First-principles data

Task: estimate the PBE result for MgMnSSe in Pmm2 (remark: not the ground state).
Answer: volumetric mass density 3.247 g/cc, average nearest-neighbour interatomic distance 2.476 Å, unit-cell edge length a 4.105 Å, cell length b 4.120 Å, length of lattice vector c 5.754 Å and mean distance d_avg of the 4 nearest atoms from the Mn site 2.492 Å

Task: estimate the PBE result for Hf2Ti3MoN6 in Cm (remark: doubtful: it includes the strain energy of another functional's geometry).
Answer: formation energy from the elements -1.70 eV per atom